DFT results

- La4Pt (space group I4/m): r2SCAN density of states within about 0.4 eV of the Fermi energy 1.241 states/eV per atom
- GdPdCd (space group P31m): r2SCAN density of states within about 0.4 eV of the Fermi energy 0.627 states/eV per atom, spin polarization near the Fermi level 9.24 %, maximum local spin moment 6.900 Bohr magnetons